[r²SCAN ΔSCF on r²SCAN+rVV10 geometries] GaN(10-10) (clean surface), surface Ga atom (bonded to 3 N, and to Cl of the adsorbate; 0.1 Å below the adsorbate-free surface's top heavy atom; Ga-N 1.82 to 1.94 Å, Ga-adsorbate Cl 2.31 Å; one of 2 alike) beside intact adsorbed Si2Cl6, adsorbed at a surface density of 1.01 × 10¹⁴ per cm² (remark: its lab check passed, but had no case like this; partly dissociated, with a bond stretched by over 18%; at best metastable, as a reacted form is lower): Ga 2p3/2 CLS relative to the substrate component = 0.26 eV, initial-state part of BE(Ga 2p3/2) − BE(substrate Ga 2p3/2) = 0.18 eV, final-state relaxation term in BE(Ga 2p3/2) − BE(substrate Ga 2p3/2) = 0.08 eV